## ordered In0.75Al0.25N [Pmn21]
r2SCAN with spin-orbit coupling results
r2SCAN+SOC band gap: 0.97 eV

## ordered Cd0.25Zn0.75Te [P-43m]
r2SCAN with spin-orbit coupling results
r2SCAN+SOC band gap: 1.34 eV